First-principles data

Calculations on an O atom (bonded to 1 Ga and 3 Zn; 3.23 Å from the defect) at an O vacancy (charge 0; the missing O was bonded to 2 In and 2 Zn; nearest metals In at 1.4 Å, Zn at 2.0 Å, Zn at 2.0 Å, Zn at 3.3 Å and Ga at 3.3 Å) in InGaZnO$_4$ (amorphous, quench rate = 270 K/ps) with DFT-r2SCAN (remark: not checked against measurements; a learned potential made the glass; the structure isn't a minimum in HSE06; includes a lasting rearrangement of the glass; with the core hole its sign may differ) yield an initial-state O 1s binding-energy shift (relative to its element's mean in the defect-free film) of 0.03 eV and an initial-state O 1s binding-energy shift (relative to the same atom without the defect) of 0.09 eV.